Calculated properties

the tetragonal ThAu2AlSi (103) surface in #129 was studied in DFT (r2SCAN) (remark: on (103), with the saddle 0.12 eV below the gas), where its barrier to splitting gaseous NH3 in r2SCAN equals 0.00 eV.
the cubic Co2TiGe (110) surface in #225 was studied in DFT (r2SCAN) (remark: on (110), with the saddle 0.40 eV below the gas), where its barrier to splitting gaseous NH3 in r2SCAN equals 0.00 eV.
The (0001) surface of CaCu5-type SrCu5 in P6/mmm was studied in DFT (r2SCAN) (remark: on the SrCu2 side of (0001), N next to Sr, H to Cu and Sr), where its barrier to splitting gaseous NH3 in r2SCAN equals 0.45 eV, its barrier to splitting adsorbed NH3 in r2SCAN equals 1.07 eV and its transition-state energy for splitting NH3 in r2SCAN equals 0.45 eV.
the orthorhombic Y4GeTe3 (201) surface in #65 was studied in DFT (r2SCAN) (remark: on (201), N next to Y, H to Ge and Y), where its barrier to splitting gaseous NH3 in r2SCAN equals 0.09 eV, its barrier to splitting adsorbed NH3 in r2SCAN equals 1.12 eV and its transition-state energy for splitting NH3 in r2SCAN equals 0.09 eV.
Within DFT (r2SCAN), the rhombohedral WCo3Ge4 (10-11) surface in #146 (remark: on the first side of (10−11), N next to Co and W, H to Co) is found to have a barrier to splitting gaseous NH3 in r2SCAN of 0.42 eV, a barrier to splitting adsorbed NH3 in r2SCAN of 1.28 eV, a transition-state energy for splitting NH3 in r2SCAN of 0.42 eV and an energy of NH3's fragments side by side in r2SCAN of -0.49 eV.
Within DFT (r2SCAN), the orthorhombic LiCa2Ge3 (111) surface in #69 (remark: on (111), with the saddle 0.23 eV below the gas) is found to have a barrier to splitting gaseous NH3 in r2SCAN of 0.00 eV.
Within DFT (r2SCAN), the hexagonal VAs (10-10) surface in #194 (remark: on (10−10), with the saddle 0.17 eV below the gas) is found to have a barrier to splitting gaseous NH3 in r2SCAN of 0.00 eV.
the rhombohedral ordered Sr0.25Ca0.75Zr4C3N2 (01-15) surface in #166 was studied in DFT (r2SCAN) (remark: on the Ca2Zr8C6N3 side of (01−15), with the saddle 0.34 eV below the gas), where its barrier to splitting gaseous NH3 in r2SCAN equals 0.00 eV.
Within DFT (r2SCAN), the trigonal Zr3Ta6C8 (11-22) surface in #162 (remark: on (11−22), N next to Zr, H to C and Zr) is found to have a barrier to splitting gaseous NH3 in r2SCAN of 0.04 eV, a barrier to splitting adsorbed NH3 in r2SCAN of 1.12 eV and a transition-state energy for splitting NH3 in r2SCAN of 0.04 eV.
the orthorhombic Ba6ZnSnO2 (010) surface in #51 was studied in DFT (r2SCAN) (remark: on the Ba side of (010), with the saddle 0.23 eV below the gas), where its barrier to splitting gaseous NH3 in r2SCAN equals 0.00 eV.
the rhombohedral Sc2CO (10-14) surface in #166 was studied in DFT (r2SCAN) (remark: on (10−14), with the saddle 0.33 eV below the gas), where its barrier to splitting gaseous NH3 in r2SCAN equals 0.00 eV.
Within DFT (r2SCAN), the orthorhombic LaCo2AsN (112) surface in #63 (remark: on (112), with the saddle 0.04 eV below the gas) is found to have a barrier to splitting gaseous NH3 in r2SCAN of 0.00 eV.
the monoclinic CoSc5Se5 (010) surface in #12 was studied in DFT (r2SCAN) (remark: on (010), with the saddle 0.82 eV below the gas), where its barrier to splitting gaseous NH3 in r2SCAN equals 0.00 eV.
The (11-21) surface of YNi4Ge in P-6m2 was studied in DFT (r2SCAN) (remark: on (11−21), with the saddle 0.48 eV below the gas), where its barrier to splitting gaseous NH3 in r2SCAN equals 0.00 eV.
Within DFT (r2SCAN), the hexagonal BaAlSi (10-11) surface in #187 (remark: on the Si side of (10−11), nearest to Ba and Si) is found to have a barrier to splitting gaseous NH3 in r2SCAN of 0.16 eV, a barrier to splitting adsorbed NH3 in r2SCAN of 0.82 eV, a transition-state energy for splitting NH3 in r2SCAN of 0.16 eV and an energy of NH3's fragments side by side in r2SCAN of -0.85 eV.
the orthorhombic LiBiO3 (111) surface in #52 was studied in DFT (r2SCAN) (remark: on (111)), where its barrier to splitting gaseous NH3 in r2SCAN equals 0.00 eV.